DFT results

Within DFT (PBEsol), Fe2Pt2PdNi in Cm (ε_[100] = +1.2%, uniaxial) is found to have a calculated E_g of 0.00 eV. Within DFT (r2SCAN), Na2MnFeO3 in P212121 is found to have a maximum spin magnetic moment on a single atom of 4.360 μ_B. Sc4Al3N7 in R-3m (R-3m ordering, 29% unlike pairs) was studied in r²SCAN0, where its calculated E_g equals 2.46 eV. Within DFT (PBE), Ba2ZrTiO6 in P4/mmm (ε_[001] = -1.5%, uniaxial) is found to have a calculated smallest valence-to-conduction band gap at the same k-point of 2.001 eV. MoP in P63/mmc (P63/mmc before relaxation) was studied in LDA (VWN), where its electronic DOS in a window of about ±0.2 eV centered on the Fermi energy equals 0.429 states/eV per atom. Within revPBE, NbW4MoC6 in P-6m2 (-1% isotropic strain within the (0001) plane) is found to have an electronic DOS in a window of about ±0.4 eV centered on the Fermi energy of 0.259 states/eV per atom. Cu2Ge in P63/mmc (under 6 GPa) was studied in DFT (PBE), where its electronic DOS in a window of about ±0.2 eV centered on the Fermi energy equals 0.278 states/eV per atom. Na2BiVO6 in R3 (lattice fixed to that of Na2BiNbO6) was studied in DFT (PBEsol), where its mean nearest-neighbour distance equals 1.999 Å and its mean distance d_avg of the 6 nearest atoms from the V site equals 1.927 Å. Within DFT (PBE), SnWO5 in I4mm is found to have an average electron effective mass of 1.00 m_0. ZrO2 in P42/nmc (+3% uniaxial strain along [110]) was studied in rigid-ion Morse (force field) (remark: doubtful), where its strain-induced change in total energy equals 18.89 meV atom⁻¹ and its uniaxial stress (+ tensile, − compressive) equals 18.12 GPa. AuCu2Cl3 in P3m1 was studied in DFT-LDA (remark: doubtful: the gap is so narrow that the bands may be inverted), where its average electron effective mass equals 0.23 m_0. Within GW (G0W0 from PBE), HfGeO4 in P-4m2 (under 16 GPa) is found to have a calculated smallest valence-to-conduction band gap at the same k-point of 2.586 eV.